DFT results

| Formula | Space group | Theory | Remark | Formation enthalpy [eV/atom] |
|---|---|---|---|---|
| C15b HfNi₅ | - | GGA-PBEsol | - | -0.35 |
| Mg₂Rh₂Si | P4/mbm | OFR2 | doubtful: it includes the strain energy of another functional's geometry | -0.62 |
| KMgSbBr₂Cl₄ | C2 | r²SCAN | - | -1.60 |
| Hf₂Zr₂S₅O | Cm | r²SCAN | - | -2.03 |
| SrCuMnSe₃ | P2₁/m | r²SCAN | - | -1.12 |
| Cr₅Al | Cmmm | SevenNet-l3i5 (machine-learned potential) | - | -0.01 |
| Ba₄C₄BrCl | C2 | r²SCAN | - | -1.01 |
| WPtCu | P4/nmm | DFT-LDA | doubtful: it includes the strain energy of another functional's geometry | -0.16 |